Computed values

yttrium scandium aluminum nitride YSc3Al2N6 (space group Cm, no. 8) | PBE | mean atomic volume 11.5 Å3/atom
zinc thallium aluminum oxide ZnTlAlO4 (space group R3m, no. 160) | PBE0 | calculated bandgap energy 2.95 eV
titanium nickel silicide TiNiSi4 (space group Amm2, no. 38) | PBEsol | mean atomic volume 13.1 Å3/atom
scandium gallium aluminum nitride ScGaAl2N4 (space group Pm, no. 6) | LDA | conduction-band effective mass 0.33 mₑ
scandium bismuth aluminum oxide Sc2BiAlO6 (space group R3, no. 146) | MS2 | directionally averaged hole effective mass (harmonic mean) 4.917 mₑ
Ge1 O8 Si2 Sn1 (space group P3, no. 143) | PBE | lattice constant a 5.284 angstrom | c lattice constant 9.259 angstrom | crystallographic density Dx 2.785 g/cm³ | average nearest-neighbour interatomic distance 1.691 angstrom
strontium lead niobium oxide SrPbNb2O6 (space group P4/mmm, no. 123), biaxially strained by +1% in the (001) plane | optB88-vdW | mean atomic volume 13.7 Å3/atom
lead tin sulfide PbSn4S5 (space group I4/mmm, no. 139), under uniaxial strain of +1% in the [001] direction | MACE-MPA-0 (machine-learned potential) | energy difference ΔE with respect to the unstrained lattice 0.811 meV/atom | uniaxial normal stress (compression negative) 1.009 GPa